Simulation summary

Calculations on the reaction RuCpEt(CO)2 → Ru(C5H5)Et(CO)* + CO* (RuCpEt(CO)2 = dicarbonyl(cyclopentadienyl)(ethyl)ruthenium) at a full inhibitor layer of acetic acid (bound by AcOH → C2H3O2* + ½ H2; 5.6 per nm²) on bare TiN(100) surface (1.78 nm² surface unit cell) with r2SCAN+rVV10 (remark: an unconfirmed saddle) yield an atoms-in-molecules (AIM) charge of the reacting Ti atom at the transition state of 1.99 e, an atoms-in-molecules (AIM) charge of the reacting Ru atom at the transition state of 0.75 e and an atoms-in-molecules (AIM) charge of the reacting C atom at the transition state of 1.18 e.